Computed values

Q: What does r2SCAN+rVV10 give for AgCd5Cl12 [C2/m]?
A: The average spin moment per Ag atom including induced moments is 1 Bohr magnetons.